* ordered Li₂MgSi₀.₅Ge₀.₅O₄ (No. 6): LDA (remark: doubtful: it includes the strain energy of another functional's geometry) formation energy -2.64 eV per atom
* RuIr (P-6m2), neutral Ir-on-Ru antisite, 36-atom cell: LDA mean outward shift of the defect site's first shell of neighbours 0.012 Å, largest shift of a host atom 0.013 Å
* ordered Ga₀.₂Al₀.₈As (No. 8), silicon atom occupying an arsenic lattice site (Si_As) (next to 3 Al and 1 Ga), site fraction 1/15: r²SCAN (remark: doubtful: it includes the strain energy of another functional's geometry) substitution energy 2.27 eV
* BiNbS₂Se₂ (No. 6), two-dimensional crystal, 2-layer-thick film: HSE06 theoretical band gap 0.59 eV
* scandium indium gallium nitride ScInGaN₃ (No. 156): r²SCAN theoretical widest gap near the Fermi level 2.058 eV, theoretical gap between filled and empty levels 2.058 eV
* L12 VIr₃, neutral oxygen at an interstitial site (Oᵢ), 32-atom host supercell, V-rich regime: r2SCAN+rVV10 formation energy 1.74 eV
* Rh-Pt compound RhPt (No. 166), (101̄0) slab, thickness t = 4.7 Å: r²SCAN density of states within about 0.2 eV of the Fermi level 1.684 states/eV per atom
* ordered In₀.₂₅Ga₀.₇₅Te₀.₂₅Se₀.₇₅ (No. 156), bismuth atom occupying a tellurium lattice site (Bi_Te), site fraction 1/4: r2SCAN+D3(BJ)-ATM (remark: doubtful: the moment doesn't fit the electron count, so bands are partly filled on this k-mesh) net spin moment of the cell 0.726 μB, largest spin moment on one atom 0.192 μB
* ordered MoS₀.₅Se₁.₅ (No. 10), two-dimensional crystal, 1-layer: LDA (remark: doubtful) electron affinity 4.39 eV
* ordered GaSe₀.₅S₀.₅ (No. 156), two-dimensional crystal, 3-layer-thick film: PBE+D3(BJ) mean distance to the nearest neighbour 2.419 Å, height between the outermost atoms 20.42 Å, mean spacing of the layers 7.838 Å
* lanthanum yttrium scandium oxide LaYSc₂O₆ (No. 8), (010) slab, thickness t = 5.2 Å: TPSS electron affinity 1.33 eV
* Pt2Se3S, sheet: PET-OMat-S (machine-learned potential) (remark: doubtful: the cell and its end members may not have kept one structure) energy of mixing from PtS2 and PtSe2 as such sheets 10.59 meV/atom